Simulation summary

When monoclinic Tl$_4$H$_2$SeSBr$_2$ in Pm, no. 6 is calculated with AM05 (remark: doubtful: it includes the strain energy of another functional's geometry), the formation energy referenced to the P21/m phases of Tl$_2$HSBr and Tl$_2$HSeBr is 0.879 meV per atom.